{"compound": "hexagonal Ti₂GaN", "space_group": "P6₃/mmc", "system": "+1.6% uniaxial strain along [1-100]", "method": "PET-MAD-S 1.6 (machine-learned potential)", "energy relative to the unstrained cell [meV/atom]": 2.353, "uniaxial stress, positive in tension [GPa]": 3.651}
{"compound": "CsLaCdTe3", "space_group": "Cmcm", "system": "+1.5% uniaxial strain along [100]", "method": "PET-OMat-S (machine-learned potential)", "energy relative to the unstrained cell [meV/atom]": 1.015, "uniaxial stress, positive in tension [GPa]": 0.510}
{"compound": "orthorhombic Ti₆W₅Al", "space_group": "Immm", "system": "+1.5% uniaxial strain along [100]", "method": "EAM (force field)", "energy relative to the unstrained cell [meV/atom]": 2.706, "uniaxial stress, positive in tension [GPa]": 3.443}
{"compound": "trigonal LiAcFeH₆", "space_group": "P3m1", "system": "-0.5% uniaxial strain along [0001]", "method": "DFT-PBEsol", "energy relative to the unstrained cell [meV/atom]": 0.092, "uniaxial stress, positive in tension [GPa]": -0.448}